Crystal	Symmetry	System	Theory	Remark	Conduction-band effective mass [m₀]	expt.
CaTiO3	Pnma	-	DFT-LDA	-	0.70	-
wurtzite AlN	P63mc	-0.5% biaxial strain in the (10-10) plane	DFT (PBEsol)	-	0.29	-
Zn2HfSnO6	R3	-	DFT-LDA	-	0.29	-
trigonal In$_3$GaSe$_3$S	P3m1, #156	-	DFT-LDA	-	0.08	-
α-CsCl	Pm-3m	-	MS2	-	0.57	-
tetragonal tungstia	P4/nmm, #129	under uniaxial strain of +2.25% in the [001] direction, other dimensions fixed	PW91	doubtful	0.24	unstrained WO3 (P21/c): electron mass = 0.9 m_e (298 K, approximate value)
orthorhombic Ba$_2$BiTaO$_6$	Pmm2, #25	+3% [001] uniaxial strain	AM05	doubtful	1.07	-
monoclinic Mo$_4$Se$_5$S$_3$	Cm, #8	-1% [010] uniaxial strain	GFN1-xTB (tight binding)	doubtful	0.94	-
monoclinic Cd$_4$SSe$_2$Te	Pm, #6	-	DFT (PBEsol)	-	0.06	-
hexagonal In$_2$GaAlS$_6$	P$\bar{6}$m2, #187	at p = 0.5 GPa	DFT (PBEsol)	-	0.09	-
BaCl2	P-62m	-	DFT (PBEsol)	-	0.59	-
rhombohedral AlIn$_2$GaO$_6$	R3, #146	-	DFT (PBE)	-	0.22	-
orthorhombic tridymite (silicon(IV) oxide)	C222$_1$, #20	+2% [010] uniaxial strain	PBE+D3	-	0.56	SiO2 (amorphous): electron mass = 0.5 m_e (film, tunnelling effective mass, thermally grown thin oxide, Fowler-Nordheim tunnelling)
monoclinic PbSi$_2$N$_4$	P2$_1$/m, #11	-	RPBE	-	0.42	-
KScTi2O6	Amm2	-	DFT-LDA	doubtful	2.16	-
InGaAl4N6 (indium gallium aluminum nitride)	#8	-2% biaxial strain parallel to (010)	DFT (PBE)	-	0.26	-
monoclinic Ba$_3$Al$_2$ZrO$_8$	Cm, #8	-	DFT (PBEsol)	-	0.57	-
tetragonal Pb$_2$HfSnO$_6$	P4/mmm, #123	-	DFT (PBE)	-	0.27	-
orthorhombic AsTaO$_4$	Pnna, #52	-	r2SCAN meta-GGA	doubtful	0.86	-
thortveitite-type scandium pyrosilicate	-	+3% (001) biaxial strain	DFT (PBEsol)	doubtful: the differences between the cells may be largely numerical noise or rounding	2.12	-
tetragonal Pb$_2$HfTiO$_6$	I4mm, #107	-	DFT (PBE)	doubtful	0.91	-
rhombohedral K$_6$NbPSe$_8$	R3, #146	-	DFT (PBEsol)	-	0.48	-
cubic Ba$_2$ZrPbO$_6$	Fm$\bar{3}$m, #225	+1.5% (111) biaxial strain	DFT (PBE)	-	0.37	-
cubic thallium calcium bromide	Pm$\bar{3}$m, #221	-	DFT-LDA	-	0.46	-